Simulation summary

According to r2SCAN0, PbS (space group P63/mmc) (started as wurtzite) has a calculated VBM–CBM gap of 2.90 eV. When PbS (Fm-3m) is measured, the band gap is 0.41 eV (bulk).

According to DFT-r2SCAN, ZrTiV2Co4Si4 (space group Pm, #6) ((001) biaxial strain, ε = -1%) has a calculated VBM–CBM gap of 0.00 eV.